| crystal | symmetry | theory | calculated band gap [eV] |
|---|---|---|---|
| Y3Au5 | P-62m, no. 189 | r2SCAN | 0.00 |
| Ni2RhTe3 | P2_1/m, no. 11 | r2SCAN+rVV10 | 0.00 |
| MgPtTe | F-43m, no. 216 | HSE06 | 0.00 |
| Co7NiSi16 | Fm-3m, no. 225 | r2SCAN | 0.00 |
| NiSe2O5 | C2/c, no. 15 | r2SCAN+U+rVV10 | 2.63 |
| C14H8Br2F2O2 | P2_1/c, no. 14 | HSE06 | 4.88 |
| Ti9Te16 | P2/m, no. 10 | HSE06 | 0.00 |
| CsVN2 | Fd-3m | r2SCAN | 0.77 |